Formula & Symmetry & Case & Method & Hole effective mass mh* harmonically averaged over directions [m0] \\
\hline
Ti2CaSrO6 & Cmmm, #65 & cell parameters taken from SrCaZr2O6 & PBE+U & 1.247 \\